DFT results

| crystal | symmetry | case | functional | average outward displacement of the defect's nearest neighbors [Å] | maximum host-atom displacement Δr_max [Å] |
|---|---|---|---|---|---|
| hexagonal NbSSe | P-6m2 | point defect Va_Nb^× (next to 6 Se), 24-atom cell | PBE+D3(BJ) | 0.006 | 0.059 |
| orthorhombic ordered Zr0.5Ti0.5Si2 | Amm2 | point defect Va_Si^× (site 2 of 4), 30-atom cell | DFT (PBEsol) | -0.038 | 0.246 |
| trigonal TiNb2Sr3O9 | P-3m1 | point defect Va_Sr^× (site 1 of 2), 30-atom cell | DFT (PBEsol) | 0.041 | 0.153 |
| ZrSnS2Se2 | Pm | neutral S vacancy (next to 1 Sn and 2 Zr), 24-atom cell | PBE+D3(BJ) | 0.371 | 0.488 |